Computed values

When the reaction Hf(NEtMe)4 → HfC12H32N4(H)* (in which the surface's O-H bond parts, with what it took from the surface in brackets; Hf(NEtMe)4 = tetrakis(ethylmethylamido)hafnium) at a full inhibitor layer of trimethoxy(propyl)silane (bound by Si(nPr)(OMe)3 + H* → SiC5H13O2* + CH4O; 2.5 per nm²), less one molecule per cell, on a-HfO₂ with a surface OH coverage of 6.7 per nm² (cell footprint 1.19 nm², gas pressure set to 10 Pa) is calculated with transition-state theory on optB88-vdW//r²SCAN+rVV10 (remark: not checked against measurements; crowded by its periodic images; one patch of a glass that a learned potential made; the product can fall back, so it assumes a further step that takes 1 s; with estimated vibrations), the log10(net TOF / s⁻¹) at 150 °C, without competing reactions is -6.7, the log10(net TOF / s⁻¹) at 250 °C, without competing reactions is -8.9 and the log10(net TOF / s⁻¹) at 350 °C, without competing reactions is -10.4.